Calculated properties

r²SCAN predicts that monoclinic Hf₅Zr₇Fe₂Ni₂ (C2) (remark: doubtful: it includes the strain energy of another functional's geometry) has an alloy formation enthalpy from the I4/mmm parent compounds Hf₆FeNi and Zr₆FeNi of 11.61 meV/atom.